{"formula": "SrTiO3", "sg": "P4mm", "case": "Li on Sr's site, in the growth that favours it most", "xc": "r2SCAN with HSE06 band edges", "remark": "By its imaginary polar vibration the perfect crystal would distort at 0 K, and these numbers are for the undistorted form", "formation energy with Fermi level at valence band top (charge +1) [eV]": 1.84, "formation energy with Fermi level at valence band top (charge -1) [eV]": 2.66}
{"formula": "černýite (Cu₂CdSnS₄)", "case": "tin-site antimony, growth conditions most conducive to defect formation", "xc": "r2SCAN with HSE06 band edges", "formation energy with Fermi level at valence band top (charge +1) [eV]": 0.29, "formation energy with Fermi level at valence band top (charge 0) [eV]": 1.00, "formation energy with Fermi level at valence band top (charge -1) [eV]": 2.18}